crystal  space group  case  functional  remark  electron work function [eV]
Sr2MnO4  -  (001) slab, about 12 Å thick  PBE  not the ground state; doubtful  3.32
hexagonal lutetium monosulfide (LuS)  #194  (10-10) face, 9.4 Å film  BLYP  -  3.31
(100) orthorhombic MoCoSi surface  #62  12.1 Å film  PBE  -  4.78
(111) fluorite-type platinum dialuminide surface  -  3.4 Å film  PBEsol  -  4.25
RuCuAl4  R-3m  (11-20) surface, 4.1 Å film  PBE  -  4.46
monteponite (cadmium monoxide)  -  (001) face, 18.8 Å film  optB86b-vdW  -  5.06
(010) orthorhombic NbIrSi surface  #62  7.6 Å film  PBEsol  -  4.79
(010) orthorhombic WPSb surface  #36  12.1 Å film  r²SCAN+rVV10  -  4.82